| Compound | Symmetry | Case | Method | Remark | Zero-field splitting D (spin-spin part only) [MHz] | Size of the zero-field splitting E (spin-spin part only) [MHz] |
|---|---|---|---|---|---|---|
| C | Fd-3m | magnesium-vacancy complex, Q = -2, S = 1, symmetry ≈ D3d | r2SCAN on HSE06 geometries | such values missed their lab check; not corrected for spin contamination | 872 | 0.00 |
| HfSiO4 | I41/amd | complex formed by substitutional nitrogen on the oxygen site and substitutional yttrium on the hafnium site, q = 0, S = 1, approx. Cs point group | r2SCAN on HSE06 geometries | such values missed their lab check; not corrected for spin contamination | 44505 | 237 |
| 4H-SiC | - | substitutional calcium on the silicon site, 4H phase, 0 charge state, spin-1 state, on the Si k site, near-Cs symmetry | r2SCAN on HSE06 geometries | such values missed their lab check; not corrected for spin contamination; D's sign means little | -1884 | 558 |
| sinoite (Si2N2O) | - | complex formed by substitutional aluminum on the silicon site and a nitrogen-on-oxygen antisite defect, q = 0, S = 1, approximate C1 symmetry | hybrid DFT (HSE06) | such values missed their lab check; not corrected for spin contamination | 43645 | 183 |